| crystal | symmetry | method | remark | result |
|---|---|---|---|---|
| W3SnSe6Te2 | P-6m2 | GGA-PBEsol | - | density of states within about 0.4 eV of the Fermi level 0.249 states/eV per atom |
| CuAu-ordered GaAlAs2 | P-4m2 | GFN1-xTB (tight binding) | without LO-TO splitting | highest zone-center phonon frequency 328 cm⁻¹ |